{"compound": "tetragonal FePt2Ni intermetallic", "space_group": "P4mm", "system": "neutral missing iron atom, 32-atom cell, from the pure elements", "method": "GAM", "remark": "doubtful: it includes the strain energy of another functional's geometry", "formation enthalpy [eV]": 2.09}
{"compound": "SrVNiAs2", "space_group": "I-4m2", "system": "neutral H interstitial, 25-atom cell, from the pure elements", "method": "DFT-PBEsol", "formation enthalpy [eV]": 0.32}
{"compound": "trigonal ordered Cd0.5Zn0.5O", "space_group": "P3m1", "system": "neutral missing oxygen atom (site 4 of 6), 36-atom cell, from the pure elements", "method": "DFT-r2SCAN", "formation enthalpy [eV]": 4.25}
{"compound": "Li2PbF6", "space_group": "R3", "system": "neutral F vacancy (site 2 of 2), 36-atom cell, from the pure elements", "method": "DFT-PBEsol", "formation enthalpy [eV]": 2.71}
{"compound": "orthorhombic Sr5Ge2Sb", "space_group": "Fmmm", "system": "neutral missing strontium atom (14-fold site), 32-atom cell, from the pure elements", "method": "vdW-DF2", "remark": "doubtful: it includes the strain energy of another functional's geometry", "formation enthalpy [eV]": 0.75}
{"compound": "trigonal vanadium tungsten aluminum carbide V3WAl2C2", "space_group": "P3m1", "system": "neutral vanadium-on-aluminum antisite defect (next to 6 Al, 3 V and 3 W), 32-atom cell, from the pure elements", "method": "r²SCAN+SOC", "remark": "doubtful: it includes the strain energy of another functional's geometry", "formation enthalpy [eV]": 0.70}
{"compound": "HfGe5N8", "space_group": "R-3m", "system": "neutral N vacancy (next to 4 Ge), 28-atom cell, from the pure elements", "method": "AM05", "remark": "doubtful: it includes the strain energy of another functional's geometry", "formation enthalpy [eV]": 2.75}
{"compound": "trigonal chromium niobium titanium nitride Cr3NbTi2N6", "space_group": "P3m1", "system": "neutral missing nitrogen atom (site 6 of 6), 48-atom cell, from the pure elements", "method": "SevenNet-0 (machine-learned potential)", "formation enthalpy [eV]": 1.06}
{"compound": "rhombohedral Sr2IrZn intermetallic", "space_group": "R3m", "system": "neutral strontium self-interstitial, 28-atom cell, from the pure elements", "method": "DFT-r2SCAN", "formation enthalpy [eV]": 1.85}
{"compound": "tetragonal CaPd2Zn2 intermetallic", "space_group": "I4/mmm", "system": "neutral boron interstitial defect, 30-atom cell, from the pure elements", "method": "PET-OMat-S (machine-learned potential)", "formation enthalpy [eV]": 1.04}
{"compound": "trigonal tungsten molybdenum tin sulfide WMo2SnS8", "space_group": "P3m1", "system": "neutral sulfur-on-molybdenum antisite defect (site 1 of 2), 36-atom cell, from the pure elements", "method": "r²SCAN+rVV10", "formation enthalpy [eV]": 5.57}
{"compound": "Cs2SeS2", "space_group": "Cmc21", "system": "neutral Cs interstitial, 40-atom cell, from the pure elements", "method": "DFT-HSE06", "remark": "doubtful: it includes the strain energy of another functional's geometry", "formation enthalpy [eV]": 1.34}
{"compound": "tetragonal lanthanum nickel silver silicide La2Ni3AgSi4", "space_group": "P-4m2", "system": "neutral missing silicon atom (site 2 of 3), 30-atom cell, from the pure elements", "method": "DFT-r2SCAN", "formation enthalpy [eV]": 2.31}
{"compound": "monoclinic barium scandium gold sulfide BaScAuS3", "space_group": "P2_1/m", "system": "neutral missing sulfur atom (next to 1 Au and 2 Sc), 48-atom cell, from the pure elements", "method": "DFT-PBEsol", "formation enthalpy [eV]": 2.00}
{"compound": "monoclinic NaSeAsS", "space_group": "Cc", "system": "neutral missing arsenic atom, 32-atom cell, from the pure elements", "method": "SevenNet-l3i5 (machine-learned potential)", "formation enthalpy [eV]": 1.24}
{"compound": "monoclinic gallium aluminum phosphide Ga2AlP3", "space_group": "Cm", "system": "neutral missing aluminum atom (site 1 of 2), 36-atom cell, from the pure elements", "method": "MS1", "remark": "doubtful: it includes the strain energy of another functional's geometry", "formation enthalpy [eV]": 5.37}
{"compound": "trigonal Mg2Cd4S3Se3", "space_group": "P3m1", "system": "neutral missing cadmium atom (next to 4 Se), 48-atom cell, from the pure elements", "method": "DFT-PBEsol", "formation enthalpy [eV]": 3.52}
{"compound": "monoclinic ordered PbS0.25Se0.25Te0.5", "space_group": "Pm", "system": "neutral sulfur-on-selenium antisite defect, 32-atom cell, from the pure elements", "method": "DFT-PBEsol", "formation enthalpy [eV]": 0.07}
{"compound": "In5Ga2P3Sb4", "space_group": "Cm", "system": "neutral P vacancy (site 2 of 3), 42-atom cell, from the pure elements", "method": "DFT-PBEsol", "formation enthalpy [eV]": 1.77}
{"compound": "tetragonal MnFe4Co2Ni intermetallic", "space_group": "I4/mmm", "system": "neutral manganese-on-nickel antisite defect, 32-atom cell, from the pure elements", "method": "PET-OMat-S (machine-learned potential)", "formation enthalpy [eV]": -0.06}
{"compound": "triclinic silver mercury fluoride AgHgF6", "space_group": "P-1", "system": "neutral missing fluorine atom (site 2 of 3), 32-atom cell, from the pure elements", "method": "SOGGA11", "remark": "doubtful: it includes the strain energy of another functional's geometry", "formation enthalpy [eV]": -0.58}
{"compound": "orthorhombic molybdenum vanadium telluride Mo3VTe8", "space_group": "Imm2", "system": "neutral missing molybdenum atom (site 2 of 2), 24-atom cell, from the pure elements", "method": "PET-OMat-S (machine-learned potential)", "remark": "doubtful: it includes the strain energy of another functional's geometry", "formation enthalpy [eV]": 2.40}
{"compound": "tetragonal Mo6CoPt intermetallic", "space_group": "P4/mmm", "system": "neutral molybdenum-on-cobalt antisite defect, 32-atom cell, from the pure elements", "method": "BEEF-vdW", "remark": "doubtful: it includes the strain energy of another functional's geometry", "formation enthalpy [eV]": 1.27}
{"compound": "tetragonal CaMg14Zr intermetallic", "space_group": "P4/mmm", "system": "neutral oxygen interstitial defect, 32-atom cell, from the pure elements", "method": "SevenNet-l3i5 (machine-learned potential)", "formation enthalpy [eV]": -5.29}